Sr₂MgH₆ in P-3m1, #164, (10-10) surface plane, 9.4 Å thick by DFT-PBE => ionization potential 2.76 eV
InGaSSe in R3m, #160, atomically thin sheet, 1 layer thick by r²SCAN+D3(BJ) (remark: doubtful) => ionization potential 6.61 eV
Hf₂Se₃S, atomically thin sheet by DFT-PBE => ionization potential 5.69 eV
Pb₃Sn₂SeTe₄ in I4mm, #107, (1 0 0) surface plane, 6.7 Å thick by DFT-PBE => ionization potential 4.23 eV
Ba₂CaB₂O₆ in C2/m, #12, (1 0 0) surface plane, 12.6 Å thick by HSE06@PBE => ionization potential 5.29 eV
CdZnTe2 in R3m, (11-20) surface, 9.0 Å film by PW91 => ionization potential 5.34 eV
Sr₂F₃Cl in R3m, #160, (11-20) surface plane, 6.3 Å thick by PBE+D3(BJ) => ionization potential 6.13 eV
InGaS₃ in R3c, #161, (11-20) surface plane, 12.7 Å thick by DFT-PBE => ionization potential 6.60 eV
SbAsO₄ in P2₁/m, #11, atomically thin sheet, N = 2 layers by HSE06@PBE => ionization potential 7.28 eV
GeSiO₄ in C222₁, #20, (1 1 0) surface plane, 5.1 Å thick by DFT-PBE => ionization potential 8.41 eV
zinc-blende tin carbide in F-43m, #216, (1 1 0) surface plane, 7.2 Å film with H-terminated surfaces by HSE06@PBE => ionization potential 5.04 eV
zinc-blende aluminum arsenide in F-43m, #216, (1 1 0) surface plane, 12.0 Å thick by HSE06@PBE => ionization potential 5.74 eV [experimental value: AlAs (F-43m): ionisation energy = 6 eV]